At the r2SCAN+rVV10 level, monoclinic CrTaSe5 [P21/m] shows a Cr spin moment magnitude (with SOC) of 2.82 Bohr magnetons and a total spin magnetic moment with spin-orbit coupling of 2.84 μB per formula unit. According to r2SCAN+U, hexagonal KFeSiO4 [P63] has a D_calc of 2.89 g cm⁻³. According to r2SCAN, orthorhombic Pa3SiN6 [Cmc21] has a hole effective mass along the a axis of 3.5 m₀, an effective mass of holes in the c direction of 3.9 m₀ and a hole effective mass along the b axis of 33 m₀. According to r2SCAN, tetragonal CrNi14Al [P4/mmm] has a n(Cr 3d) per atom summed over filled states of 5.0, a Cr 3d-band center vs. EF (occupied states) of -2.60 eV, a n(Ni 3d) per atom summed over filled states of 8.8, a Ni 3d-band center vs. EF (occupied states) of -2.28 eV, a n(Al 3p) per atom summed over filled states of 2.6 and an Al 3p-band center vs. EF (occupied states) of -4.40 eV.